DFT results

compound	symmetry	case	method	E_surf [J m⁻²]
ZrNi2Rh	Cmcm	(010) surface	DFT-r2SCAN	2.28